Calculated properties

r2SCAN run on ScAgZnIn (space group F-43m, no. 216) finished: bulk modulus = 90 GPa
r2SCAN run on TaRhSn (space group F-43m, no. 216) finished: bulk modulus = 181 GPa
r2SCAN run on Y₅Pd₄Zn (space group P4/mmm, no. 123) finished: bulk modulus = 88 GPa
r²SCAN+rVV10 run on alpha-metaboric acid (H₃B₃O₆) finished: bulk modulus = 24 GPa
r²SCAN+rVV10 run on CuInSe₂ (space group P3m1, no. 156) finished: bulk modulus = 60 GPa [expt.: CuInSe2 (chalcopyrite, I-42d): bulk modulus = 48 GPa]
r2SCAN run on Pd₈ZnAs₂ (space group Cm, no. 8) finished: bulk modulus = 159 GPa
r²SCAN+U run on NiMn₂V₃(PO₄)₆ (space group R3, no. 146) finished: bulk modulus = 136 GPa
r²SCAN+rVV10 run on BaSe₃ (space group P-42₁m, no. 113) finished: bulk modulus = 37 GPa
r2SCAN run on SrCaCr₂O₈ (space group I-4m2, no. 119) finished: bulk modulus = 72 GPa
r²SCAN+rVV10 run on RbTbCdTe3 (space group Cmcm) finished: bulk modulus = 23 GPa
r2SCAN run on IrCu₂Zn₆ (space group P-3m1, no. 164) finished: bulk modulus = 129 GPa
r2SCAN run on SrCrRuP₂ (space group I-4m2, no. 119) finished: bulk modulus = 81 GPa